First-principles data

| compound | system | functional | remark | result |
|---|---|---|---|---|
| reaction H2* → 2 H* on Ru(0001) precovered with 1.9 dmbd per nm² | 1.59 nm² cell, dmbd: 2,3-dimethylbutadiene | RPBE//rev-vdW-DF2 | the clean surface's cell may differ in width | energy of the transition state less that on the clean surface, both relative to the gas 0.11 eV |
| clean (111) surface of rhodium | S atom (bonded to O and 2 Cl, and to Rh of the surface) of intact adsorbed SOCl2, coverage 1.01 × 10¹⁴ cm⁻² | PBEsol ΔSCF on r2SCAN+rVV10 geometries | at best metastable, as a reacted form is lower | core-level S 2p3/2 binding energy (from the Fermi level, calibrated to one measured line) 165.25 eV |
| SiHI2(a) → SiI2(a) + H(a) on the Si-terminated (111) face of CoSi2 | - | rev-vdW-DF2 | not checked against measurements | reaction energy (each species adsorbed separately) -0.21 eV |
| zircon-type hafnium silicate | Hf monovacancy, charge +1, spin 1/2, about C1 symmetry, nucleus: Hf with 8 O at 2.05 to 2.38 Å, 2.34 Å from the atom with the most spin | PBEsol on HSE06 geometries | the state is in doubt | net spin on the atom (in its Voronoi cell) -0.009 electrons |